interstitial carbon near the interface between nitrided SiO$_{2}$ and 4H-SiC(11$\bar{2}$0) (0.9 Å into the 4H-SiC from interface 2, bonded to 1 O at charge +2, bonded to 1 N + 3 Si at charge -2) was studied in HSE06 (remark: one site in one model; shallow levels aren't counted; includes a wider rearrangement of the stack; its depth differs with its charge), where its stable charge with the Fermi level at the VBM of 4H-SiC equals 2 e and its stable charge with the Fermi level at the CBM of 4H-SiC equals -2 e.